First-principles data

MnCu2Ga (P4/mmm), Pb-for-Ga substitution, 1 in 8
functional: SevenNet-l3i5 (machine-learned potential)
substitutional energy: 1.63 eV

Bi2MnNiO6 (P21/c), Sn substituting for Bi, 1 in 8
functional: HSE06 hybrid DFT
unit cell dimension a: 5.318 Å
unit-cell parameter b: 5.573 Å
cell parameter along the c axis: 9.478 Å
avg. dopant–NN distance (8 neighbors): 2.331 Å
change in average atomic volume: 0.064 %

W2SeTe3 (Pm), two-dimensional (2D) nanosheet, 1 layer
functional: r2SCAN-L
remark: doubtful: it includes the strain energy of another functional's geometry
formation enthalpy: -0.21 eV/atom

Y5Sc4In4 (P-1), Zr-for-Sc substitution, 1 in 8
functional: r2SCAN meta-GGA
substitutional energy: 0.26 eV

MgZrSb2(10-10) (P-3m1), 14.1 Å film
functional: r2SCAN+SOC
workfunction: 4.82 eV

Ga4Al2N3P3 (R3)
functional: SevenNet-l3i5 (machine-learned potential)
Hill shear modulus: 31.33 GPa
VRH Young's modulus: 83.03 GPa
C11: 111.5 GPa
C12: 61.16 GPa
C13: 51.12 GPa
C33: 169.5 GPa

TiCu3Te3Se (R3m), P substituting for Te, 1 in 12
functional: r2SCAN meta-GGA
density of states within about 0.4 eV of the Fermi energy: 0.625 states/eV per atom

Ba2AuSi (R3m), neutral Si on the Au site, 28-atom cell, from the pure elements
functional: r2SCAN meta-GGA
formation energy: 0.77 eV

GdFe2B2(101) (I4/mmm), 10.0 Å film
functional: rev-vdW-DF2+U+SOC
density of states within about 0.2 eV of the Fermi energy: 0.818 states/eV per atom
largest local spin magnetic moment μ_spin: 6.884 μB
highest atom-resolved orbital moment mL in absolute value: 0.034 μB

La2Pt3NiAl4 (P-4m2), neutral Pt self-interstitial, 30-atom cell, from the pure elements
functional: r2SCAN+rVV10
formation energy: -0.90 eV

Ti5Pd6Al (Immm)
functional: DFT (PBEsol)
mean atomic volume: 14.8 Å³ per atom

Pd5Au2Cu (Pbam), Ni-for-Pd substitution (site 3 of 3), 1 in 20
functional: DFT (PBEsol)
density of states within about 0.4 eV of the Fermi energy: 1.121 states/eV per atom
spin polarization around the Fermi energy: -6.31 %
largest local spin magnetic moment μ_spin: 0.591 μB